Simulation summary

compound & space group & theory & result \\
\hline
K2Pd2US4 & C2/m & r2SCAN & mean atoms-in-molecules (AIM) charge on K 0.81 e; mean atoms-in-molecules (AIM) charge on Pd 0.08 e; mean atoms-in-molecules (AIM) charge on U 2.08 e; mean atoms-in-molecules (AIM) charge on S -0.97 e \\
C$_{15}$H$_{10}$F$_3$NO$_2$ & P2$_1$ & r²SCAN+rVV10 & density-of-states mass of conduction electrons 8.5 mₑ; effective density of states for electrons at T = 300 K 6.2e+20 cm⁻³; energy separation between the two lowest conduction bands 0.00 eV; hole effective mass m$_h$* 2.7 mₑ; m$_{dh}$* 3.8 mₑ; VB effective density of states at 300 K 1.8e+20 cm⁻³ \\
C$_{12}$H$_{16}$Cl$_2$N$_2$Si & P-1 & r²SCAN+rVV10 & band gap pressure coefficient -93.8 meV/GPa; calculated change in band gap per unit volumetric strain 1.20 eV; calculated V(∂E$_g$^dir/∂V) 1.18 eV; inverse volume compressibility 12.8 GPa \\
Rb$_2$BaPuF$_8$ (rubidium barium plutonium fluoride) & I-4m2 & r2SCAN & NN Pu–F separation 2.28 angstrom; NN Ba–F separation 2.69 angstrom; NN Rb–F separation 2.77 angstrom \\